DFT results

Formula	Symmetry	System	experiment	Theory	Remark	Result
Y2Sc5InN8	P4/mmm	neutral Sc vacancy (site 1 of 2), 32-atom cell, from the pure elements	-	r2SCAN	-	formation energy 9.36 eV
PdAu4Ag4	I4/mmm	(110) surface, 12.2 Å film	-	MS0	-	theoretical band gap 0.00 eV
CsBH4	F-43m	(001) surface, 10.8 Å film	-	PBEsol	-	electron affinity 1.02 eV
Tl2BiAsTe4	P2/m	substitutional Sn impurity at the As site (Sn_As), 1 out of 4	-	r2SCAN+SOC	doubtful: it includes the strain energy of another functional's geometry	substitution energy -0.73 eV
Rh3Sn	Pm-3m	(111) surface, 4.5 Å film	-	r2SCAN	-	work function 4.65 eV
Y-Rh-Ga compound Y2RhGa6	P-3	neutral N in an interstitial position (N_i), 27-site supercell, all Δμ = 0 relative to the elemental phases	-	PET-MAD-S 1.6 (machine-learned potential)	-	formation energy 0.05 eV
Rb2AcOsO6 (rubidium actinium osmium oxide)	Fm-3m	substitutional Sr impurity at the Rb site (Sr_Rb), 1 out of 8	-	SCAN+rVV10	-	density of states within about 0.4 eV of the Fermi level 0.536 states/eV per atom
alpha-SnO	P4/nmm	sheet, 2 layers	bulk SnO (P4/nmm): smallest direct gap = 2.27 eV	LDA	-	theoretical smallest direct gap 2.096 eV
Pt-Ni-Cu-Al compound Pt2NiCuAl6	Cm	substitutional Mn impurity at the Pt site (Mn_Pt) (next to 8 Al, 2 Cu and 1 Pt), 1 out of 6	-	HSE06	-	density of states within about 0.4 eV of the Fermi level 0.210 states/eV per atom
AgSn4Sb5 (silver tin antimonide)	I4/mmm	(001) face, t_film = 15.0 Å	-	r2SCAN	-	surface energy 0.27 J/m2
tetragonal perovskite potassium trifluoromanganate	I4/mcm	substitutional Cr impurity at the Mn site (Cr_Mn), 1 out of 8	-	AM05	-	net spin moment of the cell 1 μB; largest spin moment on one atom 4.519 μB
Nb-Pt compound Nb2Pt3	Fmmm	-	-	r2SCAN	-	lattice constant a 3.975 Å; lattice constant b 3.977 Å; lattice constant c 20.27 Å; density 15.99 g/cm³; mean distance to the nearest neighbour 2.790 Å; mean distance from Pt to its 12 nearest neighbours 2.838 Å
Sr-Rh-Zn compound Sr3Rh4Zn2	-	(001) surface slab, around 8 Å in thickness, indices relative to the ordered structure's axes, outermost Rh exchanged for Pt	-	HSE06	-	theoretical band gap 0.00 eV
ordered Mg0.2Cd0.2Zn0.6Te	Imm2	-	-	HSE06	-	theoretical smallest direct gap 2.106 eV
CaMg5Zn2	Immm	-	-	PBEsol	-	volume 21.9 Å³/atom
Ta6OsRu	C2/m	-	-	HSE06	-	volume 16.7 Å³/atom